First-principles data

The reaction SiH4(g) + Cl* → SiH3* + HCl(g) (exchange with a surface group; the two bonds swap partners) at a surface Si atom on Si(001) surface with a 2×1 surface unit cell and Cl termination (2.36 nm² cell) was studied in transition-state theory on ωB97M-V//r2SCAN+rVV10 with a CCSD(T) cluster correction (remark: not checked against measurements; other bonds change too), where its log10 of the rate of crossing the barrier in s⁻¹ (from the gas at 1 Torr, per free site, 400 °C) equals -11.6, its log10 of the rate of crossing the barrier in s⁻¹ (from the gas at 1 Torr, per free site, 600 °C) equals -8.2, its log10 of the rate of crossing the barrier in s⁻¹ (from the gas at 1 Torr, per free site, 800 °C) equals -6.0 and its log10 of the rate of crossing the barrier in s⁻¹ (from the gas at 1 Torr, per free site, 1000 °C) equals -4.4.